the InSb/HgMgTe (43.75% Hg) heterojunction, (110) orientation, at the in-plane lattice constant of InSb was studied in HSE06 + SOC (remark: this method failed a lab check: barrier for electrons), where its conduction band offset ΔEc (positive if lower in InSb) equals 0.421 eV.

the PdCu3/SiGe(100) interface was studied in r2SCAN with HSE06 band edges (remark: this method failed its lab check), where its Schottky barrier height for electrons equals 0.75 eV and its Schottky barrier height for holes equals 0.29 eV.

BeTe(110) deposited on ZnSnAs2(110) was studied in DFT-HSE06 (remark: not checked against measurements), where its valence band offset ΔEv (positive if lower in ZnSnAs2) equals -0.38 eV and its conduction band offset ΔEc (positive if lower in ZnSnAs2) equals 1.34 eV.

ZnGeP2(100) deposited on AlP(100), lattice match 2 was studied in r2SCAN+rVV10 with HSE06 band edges (remark: not checked against measurements), where its valence band offset ΔEv (positive if lower in AlP) equals 0.74 eV and its conduction band offset ΔEc (positive if lower in AlP) equals 0.34 eV.

Within DFT-r2SCAN, amorphous Lu0.7Zr0.3O1.65 on 4H-SiC (remark: a learned potential made the glass) is found to have an insulator mass density ρ of 8.096 g/cm³ and a gate dielectric optical permittivity ε_opt of 3.914.

Within r2SCAN+rVV10, YPd3(100) with a WSi2(001) overlayer is found to have a work of separation of 4.27 J m-2, a shortest interatomic distance across the interface of 2.24 Å and a Φ(WSi2) − Φ(YPd3) of -0.15 eV.

Within r2SCAN+rVV10, I-42d AgGaSe2(101) on Ibam SiSe2(010) is found to have a work of separation of 0.33 J m-2, a shortest interatomic distance across the interface of 2.78 Å and a dipole potential step across the interface of 0.60 eV.

Within a dielectric-dependent hybrid + SOC, the β-Al1.25In0.5Ga0.25O3/β-Ga2O3 heterojunction, (001) orientation, at the in-plane lattice constant of β-Ga2O3 (remark: this method failed a lab check: barrier for holes) is found to have a valence band offset ΔEv (positive if lower in β-Ga2O3) of -0.145 eV.